Task: estimate the r2SCAN+rVV10 result for orthorhombic FrNdCdPo2Te [Cmcm, #63].
Answer: formation energy -1.15 eV/atom